compound & symmetry & case & theory & remark & result \\
\hline
Fe4 Nb3 P4 Zr1 & Pm, #6 & - & r2SCAN meta-GGA & - & volume 12.9 Å^3/atom \\
As4 Fe4 Se3 Te1 & P1, #1 & - & HSE06 hybrid DFT & - & volume 16.1 Å^3/atom \\
Cr2In4SeS7 & Cm & - & HSE06 hybrid DFT & - & magnetization M 0.50 μB per atom \\
Ba10 Bi4 O3 & I4/mmm, #139 & - & HSE06 hybrid DFT & - & electronic density of states near the Fermi level (within about 0.4 eV) 0.460 states/eV per atom \\
Cr1 Mn1 Se4 & - & neutral vacancy on the Se sublattice (next to 2 Cr and 1 Mn) in a sheet, supercell of 36 atoms & r2SCAN meta-GGA & - & thickness between the outermost atoms 3.040 Å; average outward relaxation of the first-neighbor shell around the defect 0.222 Å; max. displacement of host atoms 0.223 Å \\
Al2 Ce1 Ge2 & P$\bar{3}$m1, #164 & (11$\bar{2}$0) facet, d$_{slab}$ = 6.4 Å & DFT (PBEsol) & - & E$_{surf}$ 1.06 J m-2 \\
Ru2CoAgAl4 & R-3m & - & DFT (PBEsol) & - & electronic density of states near the Fermi level (within about 0.4 eV) 0.409 states/eV per atom \\
Ir1 Pd1 Ru1 & P3m1, #156 & (11$\bar{2}$0) facet, d$_{slab}$ = 8.1 Å & SCAN+rVV10 & - & vacuum work function 4.80 eV \\
Ga2 La1 Sr1 & P2$_1$/m, #11 & - & MACE-MPA-0 (machine-learned potential) & without LO-TO splitting & highest phonon wavenumber at q = 0 (without LO–TO splitting) 155 cm-1 \\
Nb2 Ru1 & - & film, in (001) orientation,, film thickness ~10 Å & r2SCAN meta-GGA & - & vacuum work function 4.08 eV \\
Hf2 Ir1 Si2 & Immm, #71 & - & r2SCAN meta-GGA & - & a 3.768 Å; b-axis lattice constant 5.284 Å; c-axis length 8.153 Å; ρ$_{calc}$ 12.38 g/cm3; average nearest-neighbor distance 2.540 Å; shortest interatomic contact 2.366 Å \\
Al1 Ca1 Ga3 & I4mm, #107 & - & HSE06 hybrid DFT & - & electronic density of states near the Fermi level (within about 0.4 eV) 0.208 states/eV per atom \\
Ca2PdAu & Fm-3m & - & DFT (PBEsol) & - & electronic density of states near the Fermi level (within about 0.2 eV) 0.467 states/eV per atom; ⟨v$_F$⟩ 6.876 10⁵ m/s \\
Mn1 Ni1 P1 & P4/nmm, #129 & (001) facet, d$_{slab}$ = 11.6 Å & DFT-LDA & doubtful: it includes the strain energy of another functional's geometry & E$_{surf}$ 1.59 J m-2 \\
Ag5 Pt7 & P2/m, #10 & neutral Ag on the Pt site (next to 5 Ag and 7 Pt), supercell of 24 atoms & r2SCAN meta-GGA & - & average outward relaxation of the first-neighbor shell around the defect 0.009 Å; max. displacement of host atoms 0.059 Å \\
TaTi4C5 & I4/m & (001) surface, 8.7 Å film & DFT (PBEsol) & - & electronic density of states near the Fermi level (within about 0.2 eV) 0.249 states/eV per atom \\
Ba2MgAl3Ge4 & C222 & Cd substituting for Al (5-fold site), 1 in 9 & DFT-LDA & doubtful: it includes the strain energy of another functional's geometry & energy of substitution 0.08 eV \\
Bi2 Cu2 Hf1 O4 Se2 & I4/mmm, #139 & - & DFT (PBEsol) & - & calculated band gap E$_g$ 0.37 eV \\
Br1 O2 Sr1 Tl1 & P2$_1$/m, #11 & (010) facet, d$_{slab}$ = 6.5 Å & DFT (PBEsol) & - & CBM depth below vacuum 3.37 eV \\
Ba1 Pd1 S2 & Cmcm, #63 & - & optPBE-vdW & - & bulk modulus 43 GPa \\
TiVO4 & Pmma & (100) surface, 7.6 Å film & r²SCAN+D3(BJ)-ATM & - & E$_{surf}$ 0.81 J m-2 \\
BaSbO3 & C2/m & - & DFT-LDA & doubtful & directional harmonic mean hole mass ⟨1/m$_h$*⟩⁻¹ 0.641 m_0 \\
Co4 Mn1 Ni4 & I4/mmm, #139 & (100) facet, d$_{slab}$ = 14.8 Å & DFT (PBEsol) & - & vacuum work function 4.61 eV \\
Au1 Ni2 Zn1 & P4/mmm, #123 & neutral Zn on the Au site, 32-atom supercell, elemental reference states & OFR2 & doubtful: it includes the strain energy of another functional's geometry & defect formation energy -0.43 eV \\